[HSE06] BaCa(O2)2 [C2/m]: calculated bandgap = 4.11 eV
[DD-RSH-CAM with spin-orbit coupling] Al2 In1 P3 [Cc]: calculated bandgap = 2.43 eV
[G0W0 with spin-orbit coupling] BeTe [F-43m]: calculated bandgap = 2.94 eV; vs experiment: band gap 2.8 eV (zinc blende, 300 K, indirect, optical reflection)
[r²SCAN] Li2 N3 Si1 Y1 [P-1]: calculated bandgap = 2.59 eV
[HSE06] ScSbO4 [I41md]: calculated bandgap = 3.03 eV
[HSE06] BiMn3(IO3)(SeO3)7 [P1]: calculated bandgap = 1.82 eV
[HSE06] Cs1 Rb1 Se2 [Pmc21]: calculated bandgap = 2.20 eV
[HSE06] Lu2 S2 Se1 [Fddd]: calculated bandgap = 2.15 eV
[HSE06+D3] Cs2 Ge1 Mg1 Se4 [P42/nnm]: calculated bandgap = 1.65 eV
[HSE06] Gd1 S3 Si1 [P21/c]: calculated bandgap = 2.96 eV
[HSE06] La1 S4 Y1 [P21]: calculated bandgap = 1.05 eV
[HSE06] beta-barium metaborate: calculated bandgap = 6.70 eV; vs experiment: band gap 6.2 eV (direct)
[DD-RSH-CAM with spin-orbit coupling] Cs1 I1 O6 Sn1 [P312]: calculated bandgap = 6.87 eV
[HSE06] Be1 Mg1 S2 [I-42d]: calculated bandgap = 4.16 eV
[HSE06] Ag1 F48 Pd8 Sr7 [P-1]: calculated bandgap = 2.49 eV
[r²SCAN] Ac1 Mo2 N9 W4 [Cmcm]: calculated bandgap = 0.00 eV
[HSE06] Ga1 Rb1 Te2 [I4/mcm]: calculated bandgap = 1.54 eV
[HSE06] As1 In1 Mg2 Te2 [Cmc21]: calculated bandgap = 2.32 eV
[HSE06] Pb4Zr3TiO12 (PZT 75/25) [Pm]: calculated bandgap = 3.90 eV
[HSE06] rock-salt barium monosulfide [Fm-3m]: calculated bandgap = 3.14 eV; vs experiment: band gap 4.0 eV
[r²SCAN] Ga2 Mg1 N4 Sn1 [I-42m]: calculated bandgap = 1.64 eV
[HSE06] Ba2 Cl7 Sc1 [P21]: calculated bandgap = 5.14 eV
[HSE06] TlPrTe2 [R-3m] (remark: 4f levels left out): calculated bandgap = 0.98 eV
[HSE06] Ca2Hf7O16 [P-31c]: calculated bandgap = 5.89 eV